Computed values

Crystal	System	Functional	Remark	Substitutional tungsten energy relative to the most stable tungsten state there [eV]	Energy of the W–vacancy complex on Ru sites above the most stable W configuration there [eV]
W diffusion along the coincidence interface of Ru(0001) with two sheets of graphene	13:16 surface unit cell match, twist angle 13.9°, graphene strain -1% and -1%	rev-vdW-DF2	the same calculation in r2SCAN missed its lab check; an idealized interface	0.00	1.17